DFT results

DFT (r2SCAN) run on monoclinic BaPbWO5 (space group #12) finished: volume = 17.6 Å³/atom